Crystal; Space group; Case; Theory; Result; measured
rhombohedral Cd4S2SeTe; R3m; +1.5% uniaxial strain along [1-100]; BEEF-vdW; calculated bandgap energy 0.0 eV; -
tetragonal CuAuAl2S4; I-4; -; HSE; calculated bandgap energy 2.5 eV; -
EuGe2-type barium silicide; -; -0.75% biaxial strain in the (10-10) plane; HSE; calculated bandgap energy 0.0 eV; unstrained BaSi2 (Pnma): band gap = 1.3 eV
Co2PdPt5; I4/mmm; +2.4% uniaxial strain along [001]; EAM (force field); softest optical mode frequency at q = 0 (negative if unstable) 61.51 1/cm; -
B7P2N3Sb2; R3m; -; GAM; ΔHf 0.5 eV atom⁻¹; -
Sr2La2Ag2Se5S; C2/m; -; r²SCAN; ΔHf -1.8 eV atom⁻¹; -
rhombohedral lithium hexachlorohafnate; R-3; -; HSE06+BSE; "binding energy of the first direct exciton 1.786 eV; first bright exciton energy EX 4.117 eV; refractive index at λ = 589 nm from the Bethe–Salpeter equation 1.962"; -
ZrTiSe2Te2; P3m1; +1% uniaxial strain along [11-20]; r²SCAN+D3(BJ); mean atomic volume 27 Å^3/atom; -